LaMoN3 (R3c); r2SCAN; shear modulus: 49 GPa; E: 132 GPa
cubic Pt7Te (Fm-3m); r2SCAN+rVV10; shear modulus: 25 GPa; E: 72 GPa
delafossite CuLaO2 (R-3m); r2SCAN; shear modulus: 27 GPa; E: 75 GPa
hexagonal Cs2In5Pd3Rb (P-6m2); r2SCAN+rVV10; shear modulus: 6 GPa; E: 16 GPa
monoclinic Ba2IrPtSi2 (P21); r2SCAN; shear modulus: 26 GPa; E: 70 GPa
orthorhombic copper niobate (Immm); r2SCAN; shear modulus: 105 GPa; E: 267 GPa
Y23Fe8SbO48 (P1); r2SCAN+U; shear modulus: 63 GPa; E: 165 GPa
monoclinic Br6Na3Sc (P21/c); r2SCAN+rVV10; shear modulus: 11 GPa; E: 29 GPa
orthorhombic BiPt6Sn (Cmcm); PBEsol; shear modulus: 38 GPa; E: 107 GPa
orthorhombic As2Pd8Sc2Si3 (Cmce); r2SCAN; shear modulus: 53 GPa; E: 141 GPa
hexagonal BePd3Pt3Sb2 (P-62m); LDA; shear modulus: 52 GPa; E: 144 GPa
rhombohedral SbSn2Te (R-3m); r2SCAN+rVV10; shear modulus: 10 GPa; E: 28 GPa
tetragonal BaCu2O4 (P4/mnc); r2SCAN; shear modulus: 26 GPa; E: 68 GPa
tetragonal N6ScSr2W2 (I4/mmm); r2SCAN; shear modulus: 78 GPa; E: 202 GPa
Tm2Te3 (Fddd); r2SCAN; shear modulus: 25 GPa; E: 60 GPa
orthorhombic CuMg24O32V3Zn4 (Immm); r2SCAN+U; shear modulus: 114 GPa; E: 279 GPa